Formula; Case; Theory; Remark; TS energy referenced to the separated reactants, neutral dangling bond and gas-phase H2S [eV]
dangling bond of Si3≡Si• type near the Si(001)/HfSiO4 interface; 0.6 Å into the Si from interface 1, the upper (001) face of Si against HfSiO4, total charge 0, reaction: Si• + H2S → Si-SH + H; LC-ωPBE; "one path at one site in one model; a route with other bond changes is lower; the released atom ends up bonded, not free; an end point may not be fully relaxed; more than one step, with one saddle converged; not checked against measurements"; 1.44
Si• with Ge, O and Si back bonds near the interface of HfO2/SiO2 on Si0.5Ge0.5(001) coherently strained to Si; 0.7 Å into the Si0.5Ge0.5 from interface 1, the upper (001) face of Si0.5Ge0.5 against SiO2, total charge 0, reaction: among the atoms of Si• + H2S, a step that breaks Ge-Si, Hf-S and S-H and forms Si-H and Si-S; RPBE; "one path at one site in one model; a more direct path may be much lower; not checked against measurements"; 1.85